Simulation summary

At the transition-state theory on optB88-vdW//r2SCAN+rVV10 (no better than guessing on published processes) level, the initial uptake of MoCl5 after the inhibitor butanethiol (100 Pa; a layer with a one-molecule gap in each cell wherever it stays) on bare Cu(111) as against amorphous SiO2 with 4.1 × 10¹⁴ OH/cm² (P_prec = 10 Pa) (remark: r2SCAN+rVV10 missed its lab check on sticking probabilities; first steps on ideal surfaces, not a film's selectivity; one patch of a glass that a learned potential made; the limits are for a further step that takes 1 s or no time; the slab has a lower form; this approach missed its lab check on selectivity) shows a lower bound on the base-10 logarithm of the uptake rate on Cu(111) relative to SiO2 at 250 °C of -2.2 and an upper end of the range of log10(rate on Cu(111) / rate on SiO2) for uptake at 250 °C of 0.0.